Calculated properties

rev-vdW-DF2 run on ScZrN2 in P4/mmm, Sb substituting for Sc, 1 in 8 (remark: doubtful: it includes the strain energy of another functional's geometry) finished: substitutional energy = 7.59 eV
PBEsol+D3(BJ) run on MgCd2ZnO4 in Cm, Al substituting for Mg (site 1 of 2), 1 in 4 (remark: doubtful: it includes the strain energy of another functional's geometry) finished: substitutional energy = -0.81 eV
r2SCAN+rVV10+SOC run on Sb₂AsS₂ in C2/m, monoclinic, substitutional Ir impurity at the Sb site (5-fold site), 1 in 12 finished: substitutional energy = 0.67 eV
r²SCAN run on Cs₂RbGaF₆ in Fm3̄m, cubic, substitutional Se impurity at the F site, 1 in 18 finished: substitutional energy = 5.87 eV
PET-OMat-S (machine-learned potential) run on TiAu₄Zn₃ in P4/mmm, tetragonal, substitutional Ni impurity at the Au site, 1 in 16 finished: substitutional energy = 0.20 eV
PBEsol run on SrPuO4 in R-3m, N substituting for O (4-fold site), 1 in 16 finished: substitutional energy = 3.97 eV
r2SCAN+rVV10 run on rhombohedral graphite (carbon) in R3̄m, rhombohedral, P at a substitutional site, 1 in 50 (remark: doubtful: a reported test of magnetic order or of stability may not show what is said of it) finished: substitutional energy = 3.48 eV
MACE-MPA-0 (machine-learned potential) run on In₄P₂AsSb in Pmm2, orthorhombic, substitutional O impurity at the P site (site 3 of 3), 1 in 8 finished: substitutional energy = -1.35 eV